Simulation summary

Compound, Case, Functional, Shortest Co-Mo bond length between adsorbate and surface [angstrom]
Co(CO)3(NO) adsorbed on bare Mo(110), "coverage 0.89 per nm², intact", rev-vdW-DF2, 2.57